[PBEsol ΔSCF on r2SCAN+rVV10 geometries] Ru(0001) fully covered with fcc-site H, surface Ru atom (bonded to 2 H and 9 Ru; level with the adsorbate-free surface's top heavy atom; one of 3 alike) beside reacted Ta(NMe2)5 (turned into C10H31N5Ta (with H from the slab, with no bond to the surface)), adsorption density 0.99 nm⁻² (remark: its lab check passed, but had no case like this; other products may be lower): binding energy of the Ru 3d5/2 photoemission line (zero at the Fermi level, calibrated using one measured line) = 279.72 eV, Ru 3d5/2 binding energy shift relative to the substrate peak = -0.27 eV